DFT-r2SCAN predicts that cubic K2PtBr6 (Fm-3m) (+2.4% shear strain between [110] and [001]) has a mean distance to the nearest neighbour of 2.739 Å, a shortest distance from Pt to its first shell of neighbours of 2.483 Å and a longest distance from Pt to its first shell of neighbours of 2.484 Å.
DFT-PBEsol gives GeHgLi2O4 (#20) (remark: without LO-TO splitting) a highest zone-center phonon frequency of 718 cm-1.
MACE-MPA-0 (machine-learned potential) predicts that Ru5Ga3 (Cmmm) has a volume of 14.1 Å³/atom.
CHGNet 0.3.0 (machine-learned potential) predicts that BaCaTi2O6 (P4/mmm) (+4.5% shear strain between [110] and [001]) has an energy relative to the unstrained cell of 5.200 meV/atom and a shear stress of 3.107 GPa.
MACE-MPA-0 (machine-learned potential) predicts that BIr6ScV (#216) has a shear modulus (Hill average) of 137.8 GPa, a Young's modulus (Hill average) of 357.3 GPa, an elastic constant C11 of 479.6 GPa, an elastic constant C12 of 197.8 GPa and an elastic constant C44 of 135.8 GPa.
DFT (LDA) gives H3Mg3N (#221) a formation energy of -0.71 eV/atom.
CHGNet 0.3.0 (machine-learned potential) predicts that Co3Ni3PdZn (#99) (under biaxial strain of -1.5% in the (110) plane) has a volume of 11.8 Å³/atom.
DFT-PBE gives GeSi (#40) (+3% shear, axes [001] and [010]) an energy relative to the unstrained cell of 4.083 meV/atom and a shear stress of 1.963 GPa.
DFT-PBEsol predicts that Ca2O6TiZr (#123) has a formation energy of -3.20 eV/atom.
DFT-PBEsol predicts that an ultrathin sheet of Pt2STe (-0.5% uniaxial strain along the shortest lattice vector) (remark: doubtful) has a work function of 4.61 eV.
DFT-PBEsol predicts that Ag2CsI3 (#63) has a transverse speed of sound in a polycrystal of 1.011 km/s and an elastic Debye temperature of 99.53 K.
rev-vdW-DF2 predicts that BN (#187) (under biaxial strain of -2.4% in the (0001) plane) has a lowest optical phonon at the zone centre (negative if imaginary) of 49.34 cm⁻¹.
DFT-r2SCAN predicts that HgPbTe2 (#166) (pressurized to 1 GPa) has a lattice constant a of 4.451 Å, a lattice constant c of 21.53 Å, a density of 8.942 g/cm³, a mean distance to the nearest neighbour of 3.105 Å, a shortest distance from Te to its first shell of neighbours of 3.074 Å and a longest distance from Te to its first shell of neighbours of 3.197 Å.
SevenNet-0 (machine-learned potential) gives BrSbSr (#69) a volume of 34.6 Å³/atom.
PET-OMAD-S (machine-learned potential) predicts that Ba2NbO6Y (#225) (under biaxial strain of -2% in the (111) plane) has an energy relative to the unstrained cell of 8.980 meV/atom and a mean in-plane stress, positive in tension of -4.874 GPa.
DFT-r2SCAN predicts that YF3 (Pm-3m) (started as R32) (remark: doubtful: it includes the strain energy of another functional's geometry) has an energy relative to the Pm-3m structure of 0.06 meV/atom.
WC gives Ruddlesden-Popper O4Sr2Ti (#139) (pressurized to 6 GPa) a hole mass (harmonic mean over directions) of 1.384 m_e.
DFT-r2SCAN predicts that GaAlN2 (P3m1) has a volume of 10.9 Å³/atom.
DFT-PBEsol predicts that AlCNbTi (#164) (ordered P-3m1 structure with 0% unlike-atom pairs) has a volume of 14.0 Å³/atom.
DFT (LDA) predicts that Hf2O8SiSn (#119) (under biaxial strain of -3% in the (001) plane) has a hole mass (harmonic mean over directions) of 1.323 m_e, an energy relative to the unstrained cell of 27.40 meV/atom and a mean in-plane stress, positive in tension of -13.14 GPa.
DFT-PBEsol predicts that AlCNa3Se (#46) has a lattice constant a of 5.732 Å, a lattice constant b of 12.68 Å, a lattice constant c of 6.586 Å, a density of 2.594 g/cm³ and a mean distance to the nearest neighbour of 2.429 Å.
DFT (LDA) gives TaVRu2 (P4/mmm) (-1.5% biaxial strain in the (001) plane) a density of states within about 0.2 eV of the Fermi level of 0.890 states/eV per atom and a mean Fermi velocity of 3.813 10⁵ m/s.
DFT (LDA) predicts that FeTe2 (P-3m1) (remark: not the ground state) has a formation energy of -0.02 eV/atom. When FeTe2 (Pnnm) is measured, the formation enthalpy is -17.2 kcal/mol, or -0.249 eV/atom (298 K).
HSE06@PBE gives Br3Cs2F3GaTl (#160) a calculated smallest direct gap of 2.401 eV.
PET-MAD-S 1.6 (machine-learned potential) predicts that F2LuN2Sb (#115) has an elastic constant C11 of 240.5 GPa, an elastic constant C12 of 122.1 GPa, an elastic constant C13 of 51.09 GPa, an elastic constant C33 of 164.4 GPa and an elastic constant C44 of -32.76 GPa.
DFT-PBE gives CaCl3Rb (#221) a Poisson's ratio (Hill average) of 0.267, a longitudinal speed of sound in a polycrystal of 4.158 km/s, a transverse speed of sound in a polycrystal of 2.346 km/s and an elastic Debye temperature of 244.6 K.
WC gives LaNaO6Ti2 (#123) (remark: doubtful) a hole mass (harmonic mean over directions) of 1.229 m_e.
r2SCAN+D3(BJ) predicts that HfSn3S8 (P-4m2) (at 6 GPa) has a change in volume of -8.845 %.
DFT-PBEsol predicts that Ge2SiSn (#42) (under biaxial strain of +2% in the (001) plane) has a density of states within about 0.2 eV of the Fermi level of 0.080 states/eV per atom, an energy relative to the unstrained cell of 6.239 meV/atom and a mean in-plane stress, positive in tension of 1.883 GPa.
PBE+D3(BJ) predicts that Hf2VS6 (C2/m) has a lattice constant a of 12.90 Å, a lattice constant b of 3.479 Å, a lattice constant c of 8.258 Å, a density of 5.577 g/cm³, a mean distance to the nearest neighbour of 2.448 Å and a β of the conventional cell of 105.4 °.
DFT-PBEsol predicts that Be2O2SSe (#160) has a density of 3.773 g/cm³, a mean distance to the nearest neighbour of 1.883 Å, a lattice constant a of 3.278 Å, a lattice constant c of 22.85 Å and a mean distance from the Be site to its 3 nearest neighbours of 2.125 Å.
HSE06@PBE predicts that Al2BaO6Sn (#155) (pressurized to 2.5 GPa) has a calculated band gap of 1.71 eV.